Crystal & Space group & Case & Method & Result \\
\hline
TiCo6Ge6 & P6/mmm & -2.4% biaxial strain in the (11-20) plane & PBEsol & strain normal to the (11-20) plane 1.775 % \\
indium bismuth fluoride (In$_2$BiF) & P4/nmm & - & LDA & density of states within about 0.2 eV of the Fermi level 0.255 states/eV per atom \\